Experimentally, unstrained CaWO4 (I41/a) has a refractive index of 1.94 (at 420 nm). HSE06+BSE predicts that CaWO$_4$ (P2/c, no. 13) ((100) biaxial strain, ε = -1.6%) has a binding energy of the first direct exciton of 1.392 eV, a lowest optically allowed excitonic transition energy of 4.050 eV and an index of refraction at 589 nm (excitons included) of 2.131. G0W0+BSE predicts that SiBr4 (I-42m) (at 2 GPa) has a binding energy of the first direct exciton of 1.359 eV, a lowest optically allowed excitonic transition energy of 5.826 eV and an index of refraction at 589 nm (excitons included) of 1.926. HSE06+BSE gives Ra$_2$LaAsO$_6$ (Fm$\bar{3}$m, no. 225) (remark: doubtful) a binding energy of the first direct exciton of 0.740 eV and an index of refraction at 589 nm (excitons included) of 2.107. When BaZnF4 (Cmc21) is measured, the refractive index is 1.507 (at 1060 nm, middle principal value). HSE06+BSE predicts that BaZnF$_4$ (Cmcm, no. 63) has a binding energy of the first direct exciton of 1.162 eV and an index of refraction at 589 nm (excitons included) of 1.593. HSE06+BSE gives reidite-type HfSiO$_4$ a binding energy of the first direct exciton of 1.015 eV, a lowest optically allowed excitonic transition energy of 5.758 eV and an index of refraction at 589 nm (excitons included) of 1.974. HSE06+BSE predicts that ilmenite-type MnNiO$_3$ ((0001) biaxial strain, ε = -3%) has a binding energy of the first direct exciton of 1.008 eV, a lowest optically allowed excitonic transition energy of 2.643 eV and an index of refraction at 589 nm (excitons included) of 2.834. HSE06+BSE gives AgSnGaF$_6$ (P312, no. 149) a binding energy of the first direct exciton of 1.700 eV and an index of refraction at 589 nm (excitons included) of 1.795. HSE06+BSE predicts that YSc$_3$O$_8$ (Cm, no. 8) has a binding energy of the first direct exciton of 1.121 eV, a lowest optically allowed excitonic transition energy of 4.324 eV and an index of refraction at 589 nm (excitons included) of 2.128.